DFT results

1. LiLaP2O7 in I-4m2, No. 119, at the lattice parameters of LiLaSb2O7: revTPSS (remark: doubtful) N(E) within ~0.4 eV of E_F 0.128 states/eV per atom
2. RuCo2NiSi8 in C2/m, at 9 GPa: LDA N(E) within ~0.4 eV of E_F 0.341 states/eV per atom
3. CoCu in P63/mmc: LDA N(E) within ~0.4 eV of E_F 1.085 states/eV per atom, spin polarisation in the vicinity of the Fermi level -62.55 %, maximum site-projected spin moment 1.537 μ_B
4. CrMnV2O7 in C2: PW91 N(E) within ~0.4 eV of E_F 0.240 states/eV per atom, spin polarisation in the vicinity of the Fermi level 89.43 %, maximum site-projected spin moment 4.063 μ_B
5. Zr4Al2CN in P-31m, No. 162: PBE N(E) within ~0.4 eV of E_F 0.358 states/eV per atom
6. Li2FeNi3O8 in R-3m, No. 166: LDA N(E) within ~0.4 eV of E_F 0.480 states/eV per atom, spin polarisation in the vicinity of the Fermi level -52.31 %, maximum site-projected spin moment 1.122 μ_B
7. Ta3Nb4N7 in C2/m, No. 12, external pressure of 1.5 GPa: r2SCAN N(E) within ~0.4 eV of E_F 0.368 states/eV per atom
8. TiV4Si3 in I4/mcm, No. 140, (001)-plane biaxial strain: -1.5%: r2SCAN (remark: doubtful: the average over energy may be far from the value at the Fermi level itself, and can even change the other way) N(E) within ~0.4 eV of E_F 0.781 states/eV per atom
9. Ta2VC3 in C2/c, No. 15, sheared by +1.12% between the [100] and [010] axes: r2SCAN N(E) within ~0.4 eV of E_F 0.421 states/eV per atom, total energy per atom referenced to zero strain 0.855 meV per atom, stress in shear 2.299 GPa
10. CoPt2Ni3Si6 in P4mm: WC N(E) within ~0.4 eV of E_F 0.294 states/eV per atom
11. RhCoAs in Pnma, No. 62, +3.6% uniaxial deformation along [010]: PBE N(E) within ~0.4 eV of E_F 0.835 states/eV per atom, spin polarisation in the vicinity of the Fermi level -22.70 %, maximum site-projected spin moment 0.365 μ_B, total energy per atom referenced to zero strain 8.801 meV per atom, uniaxial stress σ (positive in tension) 6.075 GPa
12. B6NP3Sb2 in P3m1, No. 156: r2SCAN N(E) within ~0.4 eV of E_F 0.047 states/eV per atom
13. Mo3Si5C8 in P3m1, No. 156, (0001)-plane biaxial strain: -0.75%: LDA N(E) within ~0.4 eV of E_F 0.391 states/eV per atom, total energy per atom referenced to zero strain 2.428 meV per atom, mean biaxial stress (tension positive) -3.633 GPa
14. CSi11 in C222: PBEsol N(E) within ~0.4 eV of E_F 0.348 states/eV per atom
15. VCo2NiSi2 in Pmn21, at 2 GPa: PBE N(E) within ~0.4 eV of E_F 0.979 states/eV per atom
16. Zn3O2Se in P-6m2, at 5 GPa: PBEsol N(E) within ~0.4 eV of E_F 0.126 states/eV per atom